Simulation summary

r2SCAN gives Y2ZrInC (P4/mmm, #123) a worst-axis resistivity scaling figure of merit ρ_0 × λ of 25.3 ×10⁻¹⁶ Ω m². r2SCAN predicts that Sc4Ru3Ir (I4/mmm, #139) has a worst-axis resistivity scaling figure of merit ρ_0 × λ of 8.72 ×10⁻¹⁶ Ω m². r2SCAN gives Fe3NiIr4 (I4/mmm, #139) a worst-axis resistivity scaling figure of merit ρ_0 × λ of 15.6 ×10⁻¹⁶ Ω m². r2SCAN predicts that Ba2AuZn4Ge3 (P-4m2) has a worst-axis resistivity scaling figure of merit ρ_0 × λ of 53.9 ×10⁻¹⁶ Ω m². r2SCAN predicts that Ba2Pt2In (C2/c, #15) has a worst-axis resistivity scaling figure of merit ρ_0 × λ of 79.1 ×10⁻¹⁶ Ω m². r2SCAN predicts that CaLa3Ir (C2, #5) has a worst-axis resistivity scaling figure of merit ρ_0 × λ of 49.9 ×10⁻¹⁶ Ω m² and a spin polarization P of the electric current of 7 %. r2SCAN predicts that La2RhB10 (Pbam, #55) has a worst-axis resistivity scaling figure of merit ρ_0 × λ of 32.0 ×10⁻¹⁶ Ω m². r2SCAN predicts that MgZn2-type UNi2 has a worst-axis resistivity scaling figure of merit ρ_0 × λ of 35.9 ×10⁻¹⁶ Ω m². r2SCAN predicts that CaSc2Cu3 (P4/mmm, #123) has a worst-axis resistivity scaling figure of merit ρ_0 × λ of 24.1 ×10⁻¹⁶ Ω m². r2SCAN predicts that Rh3S8 (P21/c, #14) has a worst-axis resistivity scaling figure of merit ρ_0 × λ of 57.0 ×10⁻¹⁶ Ω m². r2SCAN predicts that NiRh2In3 (P-3m1, #164) has a worst-axis resistivity scaling figure of merit ρ_0 × λ of 17.2 ×10⁻¹⁶ Ω m². r2SCAN+U gives Cr2TaO6 (P-31m, #162) a worst-axis resistivity scaling figure of merit ρ_0 × λ of 34.0 ×10⁻¹⁶ Ω m² and a spin polarization P of the electric current of 100 %.